Simulation summary

compound & case & functional & absolute frequency of the imaginary mode [cm^-1] & net charge of the first reactant fragment from Hirshfeld population analysis [e] & α minus β electron population on the first reactant's atoms \\
\hline
transition state of the gas-phase abstraction Cu(iPr-amd) + H → Cu(CH3CH(CH3)NC(CH2)NCH(CH3)CH3) + H2 & doublet path; iPr-amd: N,N'-diisopropylacetamidinate & ωB97X-D3(BJ) & 1471 & 0.01 & 0.57 \\